Calculated properties

1. the reaction Ru(EtCp)(dmpd)(g) + 2 (CH3)3CNH2(g) → Ru(s) + 10 C2H4(g) + 2 HCN(g), dmpd: 2,4-dimethylpentadienyl: ωB97M-V with measured sublimation enthalpies (remark: this method missed its lab check) ΔH_rxn(298 K) 9.39 eV
2. the reaction MoBr4(g) + 2 CH3CH(CH3)OH(g) → Mo(s) + 2 CH3C(CH3)O(g) + 4 HBr(g): CCSD(T) with measured sublimation enthalpies ΔH_rxn(298 K) 1.07 eV